Al4GaRh [No. 141] | r²SCAN | electrons per atom (filled shells, Al 3p): 1.9 | band centre from the Fermi level (filled shells, Al 3p): -3.65 eV
Ni4ZrHf2Ge2Si2 [No. 71] | r²SCAN (remark: metallic, and in good metals electrons carry most of the heat) | bulk over shear modulus: 1.58 | longitudinal sound speed: 5.94 km/s | transverse sound speed: 3.48 km/s | mean sound speed: 3.86 km/s | Debye temperature: 473 K | minimum lattice thermal conductivity: 1.2 W/(m K)
ZnPdBaSb2 [No. 129] | HSE | calculated band gap: 0.00 eV
RuNiTi2 [No. 123] | r²SCAN | shear modulus: 82.2 GPa | Young's modulus: 216 GPa | Poisson ratio: 0.31 | density: 7.61 g/cm³ | hydrostatic bulk modulus: 194 GPa | universal anisotropy index: 0.05
SnTi3B [No. 194], 119Sn Mössbauer spectrum | r²SCAN | isomer shift against CaSnO3 or SnO2 (Sn): 1.52 mm/s | quadrupole splitting (Sn): 0.24 mm/s | field gradient Vzz (Sn): -2.88 ×10²¹ V/m² | field gradient's asymmetry (Sn): 0.00
CdAgSb [No. 216] | r2SCAN+rVV10 | shear modulus: 11.5 GPa | Young's modulus: 32.8 GPa | Poisson ratio: 0.42 | density: 7.98 g/cm³ | hydrostatic bulk modulus: 72.1 GPa | universal anisotropy index: 1.3
HgBiKF6 [No. 163] | r²SCAN | mean Bader basin volume (K): 20.8 Å³ | mean Bader basin volume (Bi): 18.4 Å³ | mean Bader basin volume (Hg): 19.6 Å³ | mean Bader basin volume (F): 18.2 Å³
AlZn4Sr5 [No. 123] | r²SCAN | width of hyperbolic range: 0.00 eV | mean interband ε2 from 800 to 2500 nm: 27
HfIrPdGa [I-4m2] | r²SCAN | states at the Fermi level: 0.16 per eV per atom
NpCdO4 [No. 65] | r²SCAN | volume: 14.0 Å³ per atom
CuRh3Sr2As4 [No. 115] | r²SCAN | states at the Fermi level: 0.54 per eV per atom
NpAg2LiCl8 [No. 10] | r2SCAN+rVV10 | nearest neighbours (Ag–Cl): 2.50 Å | nearest neighbours (Li–Cl): 2.53 Å | nearest neighbours (Np–Cl): 2.58 Å
LaMgAuZn [F-43m] | r²SCAN | colour CIELAB (L*): 83 | colour CIELAB (a*): 4 | colour CIELAB (b*): 18 | colour CIELAB (C*): 18
Cs2TeSe4 [No. 12] | r2SCAN+rVV10 | gap slope with pressure: -11.6 meV/GPa | calculated gap slope with log volume: 0.20 eV | calculated least direct gap slope with log volume: -0.25 eV | hydrostatic bulk modulus: 17.4 GPa
V2Cs3Br9 [No. 194] | r2SCAN+U+rVV10 | other spins edge below the valence band top: 0.46 eV | other spins edge above the conduction band bottom: 1.13 eV
antiperovskite InLa3O | r2SCAN+rVV10 | elastic constant (C11): 133 GPa | elastic constant (C12): 42.5 GPa | elastic constant (C44): 39.1 GPa
CeAsO3 [P21/m] | r2SCAN+U | bulk modulus: 108 GPa
Y2GeTe4 [No. 12] | r2SCAN+rVV10 shifted to the HSE06 gap | calculated onset above band gap: 0.28 eV | onset of direct absorption at 10 per μm: 2.01 eV | direct absorption at 589 nm: 16 per μm | efficiency of an ideal solar cell 0.5 μm thick by direct absorption: 24.4 %
Mo4P3 [No. 62] | r²SCAN | reflectance (450 nm): 53 % | reflectance (550 nm): 53 % | reflectance (633 nm): 55 % | reflectance (650 nm): 55 %
Pd3BaP2 [No. 12] | r²SCAN | formation energy: -0.78 eV per atom
Al2Pd2Mg [No. 164] | r²SCAN | plasma frequency: 6.68 eV | rms Fermi velocity: 9.19 ×10⁵ m/s | resistivity times mean free path: 10.5 ×10⁻¹⁶ Ω m² | lowest plasma frequency: 6.67 eV | highest plasma frequency: 6.69 eV | resistivity times mean free path along best axis: 10.4 ×10⁻¹⁶ Ω m²
K2NpPu2S6 [C2/m] | r2SCAN+rVV10 | mean electron effective mass: 6.80 electron masses
Ce5N4F [No. 12] | r²SCAN | calculated band gap: 0.00 eV
V2CrRb3O8 [No. 164] | r2SCAN+U | volume: 15.6 Å³ per atom
IrMnY [No. 74] | r²SCAN | reflectance (450 nm): 49 % | reflectance (550 nm): 51 % | reflectance (633 nm): 56 % | reflectance (650 nm): 56 %
Cs3PaU2O9 [P-3m1] | r²SCAN | mean electron effective mass: 4.80 electron masses
Mn3Sc2Si4 [No. 14] | r²SCAN | net magnetic moment: 0.00 μB per atom
AlYLaSi [No. 38] | r²SCAN | shear modulus: 44.3 GPa | Young's modulus: 109 GPa | Poisson ratio: 0.23 | density: 4.58 g/cm³ | hydrostatic bulk modulus: 66.0 GPa | universal anisotropy index: 0.29
VScZnO4 [No. 12] | r2SCAN+U | distance to the next valence band of its spin: 0.00 eV
Pt3NiSc2Si4 [No. 115] | r²SCAN | mean Bader charge (Sc): 1.66 e | mean Bader charge (Ni): -0.23 e | mean Bader charge (Pt): -2.22 e | mean Bader charge (Si): 0.89 e
Hf4InTe8 [No. 166] | r2SCAN+rVV10 | elastic constant (C11): 78.4 GPa | elastic constant (C12): 14.2 GPa | elastic constant (C13): 6.1 GPa | elastic constant (C33): 20.9 GPa | elastic constant (C44): 14.9 GPa | elastic constant (C14): -6.2 GPa
ScCuKSe3 [No. 11] | r2SCAN+rVV10 | colour CIELAB (L*): 50 | colour CIELAB (a*): -4 | colour CIELAB (b*): -10 | colour CIELAB (C*): 11